alpha-Al₂O₃ (space group R3̄c, #167), Fe_Al defect, q = 0, S = 5/2, approximately C3 symmetry by HSE06 → total spin population on the Al atoms 0.03 electrons, total spin population on the Fe atoms 4.28 electrons, total spin population on the O atoms 0.70 electrons
wurtzite AlN (space group P6₃mc, #186), As_N defect, spin-1/2 defect with charge +1 in a roughly C_3v configuration by PBEsol on HSE06 geometries → total spin population on the Al atoms 0.15 electrons, total spin population on the As atoms 0.43 electrons, total spin population on the N atoms 0.42 electrons